Computed values

At the DFT-r2SCAN level, Sn-doped polar orthorhombic (Pca2_1) HfO2 with Sn on 3.12% of the cation sites and uncompensated vacancies on 3.12% of the O sites (stress-free cell, one SQS of composition Hf31SnO62, uniform +P to -P reversal, polar ↔ spacer layers) (remark: the same calculation in r2SCAN+rVV10 missed its lab check; another path to the same state is lower; real films switch at far lower fields) shows an intrinsic coercive field from the path's steepest slope (forward) of 12.4 MV/cm and an intrinsic coercive field from the path's steepest slope (backward) of 13.4 MV/cm.
According to DFT-r2SCAN, polar orthorhombic (Pca21) Hf0.5Zr0.5O2 with La on 3.12% of the cation sites and Ta on 3.12% of the cation sites (stress-free, one quasi-random Hf15Zr15LaTaO64 cell, uniform polarization reversal through the tetragonal structure) (remark: the same calculation in r2SCAN+rVV10 missed its lab check; real films switch at far lower fields) has an intrinsic coercive field from the path's steepest slope (forward) of 17.7 MV/cm and an intrinsic coercive field from the path's steepest slope (backward) of 12.7 MV/cm.
According to r2SCAN+rVV10, polar orthorhombic (Pca21) ZrO2 ((111) film at +3% biaxial strain, uniform polarization reversal with oxygen crossing the cation planes, through Pbcm) (remark: this method missed its lab check; real films switch at far lower fields) has an intrinsic coercive field from the path's steepest slope (forward) of 14.9 MV/cm and an intrinsic coercive field from the path's steepest slope (backward) of 14.9 MV/cm.
According to DFT-PBEsol, wurtzite ZnO with Mg on 75% of the cation sites (stress-free, one quasi-random Mg36Zn12O48 cell, uniform polarization reversal through the layered hexagonal structure) (remark: the same calculation in r2SCAN+rVV10 missed its lab check; real films switch at far lower fields) has an intrinsic coercive field from the path's steepest slope (forward) of 11.2 MV/cm and an intrinsic coercive field from the path's steepest slope (backward) of 11.3 MV/cm.
At the DFT (LDA) level, HfO2 (Pca2₁) doped with Ce at 6.25% of the cation sublattice ((111) epitaxial film, biaxial strain of -1%, alloy modelled by one Hf30Ce2O64 SQS, spatially uniform switching via a tetragonal structure) (remark: the same calculation in r2SCAN+rVV10 missed its lab check; real films switch at far lower fields) shows an intrinsic coercive field from the path's steepest slope (forward) of 15.0 MV/cm and an intrinsic coercive field from the path's steepest slope (backward) of 15.1 MV/cm.
According to r2SCAN+rVV10, Pca2_1 ZrO2:(Al,Ge) with 6.25% Al and 3.12% Ge on the cation sublattice and 1.56% charge-compensating V_O on the O sublattice (stress-free, single Zr29Al2GeO63 special quasirandom structure, collective polarization reversal through the Pbcm intermediate with oxygen crossing the cation planes) (remark: this method missed its lab check; the polar phase is strongly distorted; real films switch at far lower fields) has an intrinsic coercive field from the path's steepest slope (forward) of 15.7 MV/cm and an intrinsic coercive field from the path's steepest slope (backward) of 13.4 MV/cm.
According to DFT-PBEsol, wurtzite-type ZnO with sodium substituted on 4.17% and scandium on 4.17% of the cation sites (no applied stress, one quasirandom Zn44Na2Sc2O48 supercell, single-domain homogeneous reversal by way of the h-BN-type structure) (remark: the same calculation in r2SCAN+rVV10 missed its lab check; real films switch at far lower fields) has an intrinsic coercive field from the path's steepest slope (forward) of 15.0 MV/cm and an intrinsic coercive field from the path's steepest slope (backward) of 14.3 MV/cm.
According to DFT-r2SCAN, Pca2_1 ZrO2:(La,Gd) with 3.12% La and 3.12% Gd on the cation sublattice and 1.56% charge-compensating V_O on the O sublattice (stress-free, single Zr30LaGdO63 special quasirandom structure, collective polarization reversal through the Pbcm intermediate with oxygen crossing the cation planes) (remark: the same calculation in r2SCAN+rVV10 missed its lab check; real films switch at far lower fields) has an intrinsic coercive field from the path's steepest slope (forward) of 14.8 MV/cm and an intrinsic coercive field from the path's steepest slope (backward) of 15.0 MV/cm.
According to DFT-r2SCAN, B-doped wurtzite AlN with B on 2.08% of cation sites (no applied stress, one quasirandom Al47BN48 supercell, single-domain homogeneous reversal by way of the h-BN-type structure) (remark: the same calculation in r2SCAN+rVV10 missed its lab check; real films switch at far lower fields) has an intrinsic coercive field from the path's steepest slope (forward) of 33.3 MV/cm and an intrinsic coercive field from the path's steepest slope (backward) of 33.4 MV/cm.
At the DFT-r2SCAN level, Hf0.5Zr0.5O2 (Pca2₁) doped with Ce at 6.25% of the cation sublattice (stress-free, single Hf15Zr15Ce2O64 special quasirandom structure, collective polarization reversal through the Pbcm intermediate with oxygen crossing the cation planes) (remark: the same calculation in r2SCAN+rVV10 missed its lab check; real films switch at far lower fields) shows an intrinsic coercive field from the path's steepest slope (forward) of 16.0 MV/cm and an intrinsic coercive field from the path's steepest slope (backward) of 16.0 MV/cm.
According to DFT (LDA), polar o-Hf0.5Zr0.5O2 with 6.25% of the cations replaced by Y and 1.56% of the O sites left vacant as compensation ((111)-oriented film at +1% epitaxial strain, biaxial, one Hf15Zr15Y2O63 special quasirandom structure, uniform switching in which polar layers become spacers and vice versa) (remark: the same calculation in r2SCAN+rVV10 missed its lab check; real films switch at far lower fields) has an intrinsic coercive field from the path's steepest slope (forward) of 8.8 MV/cm and an intrinsic coercive field from the path's steepest slope (backward) of 6.5 MV/cm.
At the DFT-PBEsol level, polar orthorhombic (Pca21) ZrO2 with Gd on 6.25% of the cation sites and compensating vacancies on 1.56% of the O sites ((001) film at -1% biaxial strain, one quasi-random Zr30Gd2O63 cell, uniform polarization reversal with oxygen crossing the cation planes, through Pbcm) (remark: the same calculation in r2SCAN+rVV10 missed its lab check; real films switch at far lower fields) shows an intrinsic coercive field from the path's steepest slope (forward) of 17.0 MV/cm and an intrinsic coercive field from the path's steepest slope (backward) of 16.0 MV/cm.
At the r2SCAN+rVV10 level, In-doped wurtzite AlN with In on 16.7% of cation sites, filling adjacent (0001) planes one after another (unstressed, Al40In8N48 simulation cell, collective (uniform) polarization switching through a layered hexagonal intermediate structure) (remark: this method missed its lab check; real films switch at far lower fields) shows an intrinsic coercive field from the path's steepest slope (forward) of 36.5 MV/cm and an intrinsic coercive field from the path's steepest slope (backward) of 36.5 MV/cm.
According to r2SCAN+rVV10, wurtzite AlN with La on 16.7% of the cation sites (stress-free, one quasi-random Al40La8N48 cell, uniform polarization reversal through the layered hexagonal structure) (remark: this method missed its lab check; real films switch at far lower fields) has an intrinsic coercive field from the path's steepest slope (forward) of 40.7 MV/cm and an intrinsic coercive field from the path's steepest slope (backward) of 36.3 MV/cm.
At the r2SCAN+rVV10 level, HfO2 (polar orthorhombic, No. 29) doped with Sc on 3.12% of cation sites and F on 1.56% of anion sites (stress-free cell, one SQS of composition Hf31ScO63F, uniform +P to -P reversal, polar ↔ spacer layers) (remark: this method missed its lab check; another path to the same state is lower; real films switch at far lower fields) shows an intrinsic coercive field from the path's steepest slope (forward) of 17.9 MV/cm and an intrinsic coercive field from the path's steepest slope (backward) of 15.8 MV/cm.
At the r2SCAN+rVV10 level, Hf0.5Zr0.5O2 (polar orthorhombic, No. 29) doped with Ta on 3.12% of cation sites and N on 1.56% of anion sites (stress-free cell, one SQS of composition Zr16Hf15TaO63N, uniform +P to -P reversal, polar ↔ spacer layers) (remark: this method missed its lab check; another path to the same state is lower; real films switch at far lower fields) shows an intrinsic coercive field from the path's steepest slope (forward) of 15.8 MV/cm and an intrinsic coercive field from the path's steepest slope (backward) of 15.2 MV/cm.